r²SCAN+rVV10 predicts that tetragonal Hf₀.₅Zr₀.₅O₂:Te (P42/nmc, Te at 12.5% of cations) (stress-free, one quasi-random Hf14Zr14Te4O64 cell) (remark: the tetragonal cell is distorted, and is tetragonal only on average) has a mean Bader charge of Te of 2.47 e, a mean Bader charge of Hf of 2.73 e, a mean Bader charge of Zr of 2.69 e and a mean Bader charge of O of -1.34 e.